DFT results

[r2SCAN+rVV10] N,N-dimethyltrimethylsilylamine on a bare NiO(100) slab, coverage 0.73 per nm², intact (remark: no Hubbard U): Bader charge on the adsorbate (net, positive for electron loss) = 0.09 e, adsorption-induced vacuum level shift = -0.74 eV, size of the Hirshfeld-partitioned spin moment on the adsorbed species = 0.03 Bohr magnetons
[DD-PBE0 on HSE06 geometries] monoclinic HfO2, Mg_Hf–Ti_Hf complex, charge -1, spin 1/2, about C1 symmetry, nucleus: Hf with 7 O at 2.05 to 2.23 Å, 2.23 Å from the atom with the most spin (remark: this charge is never the stable one): spin-up minus spin-down electron count in the atom's Voronoi cell = -0.012 electrons